DFT results

According to harmonic transition-state theory on r2SCAN+rVV10//rev-vdW-DF2, HN(CH$_{3}$)$_{2}$(ads) → N(CH$_{3}$)$_{2}$(ads) + H(ads) on the Mo(321) surface (remark: the same calculation in rev-vdW-DF2 missed its lab check on barriers) has a log10 of the forward rate constant in s⁻¹ (200 °C) of 7.6, a log10 of the forward rate constant in s⁻¹ (300 °C) of 8.5, a log10 of the forward rate constant in s⁻¹ (400 °C) of 9.1, a log10 of the backward rate constant in s⁻¹ (300 °C, per site at unit coverages) of -4.2 and a log10 of the reaction probability per collision from the gas (300 °C) of 0.0. According to harmonic transition-state theory on optB88-vdW//rev-vdW-DF2, breakdown of CCH$_{2}$CHCH(O)CHC already adsorbed on ruthenium (0001) into CHCH(O)CHC* and CH$_{2}$C* (remark: the same calculation in rev-vdW-DF2 missed its lab check on barriers) has a log10 of the forward rate constant in s⁻¹ (200 °C) of 5.6, a log10 of the forward rate constant in s⁻¹ (300 °C) of 7.0, a log10 of the forward rate constant in s⁻¹ (400 °C) of 7.9 and a log10 of the backward rate constant in s⁻¹ (300 °C, per site at unit coverages) of 6.5.